Simulation summary

Formula & Case & Method & Shortest niobium–chlorine distance [Å] \\
\hline
gaseous Nb(tBu)Cl4⁺ & doublet, in loosely held pieces, cation of: (tert-butyl)tetrachloroniobium & ωB97X-D3(BJ) & 2.238 \\